{"formula": "Li3CeSc2Te6", "sg": "C2/m", "xc": "hybrid DFT (HSE06)", "computed Eg (direct) [eV]": 1.47}
{"formula": "BaMg2Ga2N4", "sg": "Cm, No. 8", "xc": "hybrid DFT (HSE06)", "computed Eg (direct) [eV]": 3.15, "computed band gap with SOC [eV]": 3.13}